First-principles data

r²SCAN ΔSCF on r²SCAN+rVV10 geometries gives an F atom (bonded to Cl) of intact adsorbed ClF3 on bare anatase TiO2(101) (coverage 0.86 per nm²) (remark: its lab check passed, but had no case like this; at best metastable, as a reacted form is lower; less sure, as electrons probably drifted into a level that the hole pulls down) a F 1s binding energy (referenced to the vacuum level of the adsorbate-free surface, calibrated to one measured line) of 690.75 eV. r²SCAN ΔSCF on HSE06 geometries predicts that an added F atom (bonded to 2 Hf at 2.04 to 2.11 Å with an angle of 131°; 2.4 Å into the amorphous HfO2 from the interface) at an O vacancy with added 2 F (charge 0; 0.8 Å into the amorphous HfO2 from the interface) in a stack of a-HfO₂/a-InGaZnO₄ stack (remark: atoms' shifts narrowly missed their lab check; one small model of the interface; includes a wider rearrangement of the stack; atoms move off their sites) has a core-level F 1s binding energy (on a scale that puts the mean O 1s line of the amorphous HfO2 at 531 eV, calibrated to one measured line of each element) of 685.87 eV. PBEsol ΔSCF on HSE06 geometries gives an added F atom (bonded to 1 Al at 1.67 Å; 0.8 Å into the amorphous SiO2 from the interface at the metal face (0001) of Al0.25Ga0.75N) at a Ga dangling bond (backed by three N) with added F (charge 0; at the interface at the metal face (0001) of Al0.25Ga0.75N) in a stack of SiO₂ on the polar planes of Al₀.₂₅Ga₀.₇₅N (remark: atoms' shifts narrowly missed their lab check; one small model of the interface; the passivant doesn't stay bonded at the defect; the defect has rebonded away from its first site) a F 1s BE referenced to the Al₀.₂₅Ga₀.₇₅N VBM (calibrated to a single experimental peak) of 682.72 eV. HSE06 ΔSCF on r²SCAN+rVV10 geometries gives an F atom (bonded to C, and to Hf of the surface; F-C 1.48 Å, F-surface Hf 2.35 Å) of intact adsorbed hexafluorobutadiene on bare m-HfO₂(001) surface (adsorbate coverage of 0.95 per nm²) (remark: its lab check passed, but had no case like this; the surface is metastable, as it has a lower form; at best metastable, as a reacted form is lower; a bond of the surface opens) a F 1s binding energy (referenced to the vacuum level of the adsorbate-free surface, calibrated to one measured line) of 692.45 eV.